Ir₂RuY₄ (space group R3̄m, No. 166)
functional: r2SCAN meta-GGA
a: 4.804 angstrom
unit-cell parameter c: 23.46 angstrom
density: 8.937 g/cm^3
mean nearest-neighbour (NN) spacing: 2.932 angstrom
closest atom–atom distance: 2.932 angstrom

MgSi₂O₅(0 0 1) slab (space group Cmcm, No. 63), 19.2 Å film
functional: r2SCAN meta-GGA
calculated band gap: 4.22 eV

reidite (ZrSiO4) (space group I41/a), Pt substituting for Zr, 1 in 4
functional: DD-RSH-CAM
calculated max. energy gap near EF: 5.196 eV
calculated energy gap between occupied and unoccupied states: 5.196 eV
experiment: undoped ZrSiO4 (phase not stated): band gap = 6.5 eV (approximate)

CaHF (space group F4̄3m, No. 216)
functional: r2SCAN+rVV10
strong-absorption onset (α = 10 μm⁻¹): 5.465 eV
optical reflectance for 589 nm light: 6.437 %
refractive index at 589 nm: 1.680
extinction coefficient at 589 nm: 0.000
refractive index at 193 nm: 1.602
extinction coefficient at 193 nm: 0.721